DFT results

r2SCAN run on Ba2IrAu intermetallic [P21/m, no. 11] finished: shear modulus = 16 GPa, Young's modulus (Y) = 42 GPa
r2SCAN+D4 run on ZrTe5 [Cmcm] finished: shear modulus = 11 GPa, Young's modulus (Y) = 29 GPa; vs expt.: Young's modulus = 110 GPa (orthorhombic, single crystal, 298 K, approximate value, flexural, vibrating reed)